DFT-PBE predicts that LuY<sub>3</sub>O<sub>6</sub> [R3, #146] (+3.6% (0001) biaxial strain) has a calculated E<sub>g</sub> of 3.8 eV.